First-principles data

crystal & system & theory & total net spin on indium atoms [electrons] & total net spin on nitrogen atoms [electrons] & total net spin on oxygen atoms [electrons] \\
\hline
bixbyite In2O3 & N-for-O substitution (NO), spin-1 center in the +3 charge state, symmetry close to C1 & DD-PBE0 on HSE06 geometries & 0.05 & 1.22 & 0.73 \\